First-principles data

Formula, Symmetry, Method, Formation energy [eV per atom]
Ga₄NPAs₂, Pmm2, PBE+D3(BJ), 0.3